DFT results

ZrNbWC3 [P3m1] was studied in r2SCAN meta-GGA, where its formation energy equals -0.56 eV per atom.

Within LAK, Na2CdPb [F-43m] is found to have a formation energy of -0.21 eV per atom.

Cs2IBr [P4/mmm] was studied in SevenNet-0 (machine-learned potential), where its formation energy equals -1.75 eV per atom.

Within DFT-LDA, Zn2AsI [P3m1] is found to have a formation energy of -0.35 eV per atom.

Ba2TiRuO6 [Amm2] was studied in MACE-MPA-0 (machine-learned potential), where its formation energy equals -2.55 eV per atom.

Within r2SCAN meta-GGA, Ru5Pt3Ag2 [Cmmm] (remark: doubtful: it includes the strain energy of another functional's geometry) is found to have a formation energy of 0.36 eV per atom.

Al2AsSb [P-4m2] was studied in PBE+D4, where its formation energy equals -0.24 eV per atom.

Within PET-OMAD-S (machine-learned potential), HgZnS2 [P3m1] is found to have a formation energy of -0.47 eV per atom.

Mg5LaY4 [P4/mmm] was studied in GGA-PBE, where its formation energy equals -0.11 eV per atom.

Within r2SCAN meta-GGA, Pd4Al3Si [R3] is found to have a formation energy of -0.83 eV per atom.

CoAl2O4 [Fd-3m] was studied in WC (remark: not the ground state; doubtful: it includes the strain energy of another functional's geometry), where its formation energy equals -2.53 eV per atom. Experiment gives it a formation enthalpy of -1948.9 kJ/mol (298 K).

Al3NAs2 [Imm2] was studied in revPBE, where its formation energy equals -0.58 eV per atom.